DFT results

Cu₆Sn₅ (C2/c), pH: 0 / r2SCAN / r2SCAN adsorption potential U_ads(H*) -0.05 V / hydrogen electrosorption valency γ (r²SCAN meta-GGA) 1